r²SCAN gives an O atom (bonded to 2 Ga and 2 Zn; 2.84 Å from the defect) at an O vacancy holding two H (charge 0; as two H on metals; the missing O was bonded to 3 Zn; nearest metals Zn at 1.6 Å, Zn at 2.1 Å, Zn at 2.3 Å, Zn at 3.1 Å and In at 3.7 Å) in amorphous InGaZnO$_4$ quenched at 270 K/ps (remark: not checked against measurements; a learned potential made the glass; with the core hole its sign may differ) an initial-state O 1s core-level binding energy shift relative to the O average in the defect-free film of 0.41 eV and an initial-state O 1s core-level binding energy shift relative to the same atom in the defect-free structure of 0.08 eV.